1. gold monoiodide (AuI) (#12), atomically thin sheet, 1 layer thick: LDA VBM depth below vacuum 4.96 eV
2. CuRh4Zr5(110) (#123), 4.6 Å slab: r2SCAN+SOC (remark: doubtful: it includes the strain energy of another functional's geometry) surface energy per unit area 1.51 J/m²
3. Rh2MgCa2 (#12): MACE-MPA-0 (machine-learned potential) incompressibility 59 GPa
4. Nb3V5 (Cmmm), (100) surface, 7.8 Å film: optPBE-vdW density of states N(E) averaged over approximately EF ± 0.2 eV 1.141 states/eV per atom